Tl2Ag2GeTe4 [Ibam]
functional: DFT-HSE06
calculated Eg: 0.22 eV